DFT results

1. Ti₃GeN (Cmcm), neutral vacant nitrogen site, simulation box of 30 atoms: HSE density of states within about 0.4 eV of the Fermi energy 0.451 states/eV per atom
2. Cd₂P₃I (C2/c): HSE formation energy from the elements -0.3 eV per atom
3. ZrBi (P4/nmm), neutral interstitial bismuth, 32-atom supercell, Zr-rich conditions: PET-MAD-S 1.6 (machine-learned potential) defect formation enthalpy ΔH_f 5.3 eV
4. Zr2TiTe6 (C2/m), sheet, 1 layer: DFT-LDA formation energy from the elements -0.8 eV per atom